[HSE06 hybrid DFT] intermetallic YAuPb in P63/mmc: calculated band gap = 0.0 eV
[HSE06+D3] La2PbI2 (lanthanum lead iodide) in R-3m, +1% equibiaxial strain in (001), other strain components zero: calculated band gap = 0.7 eV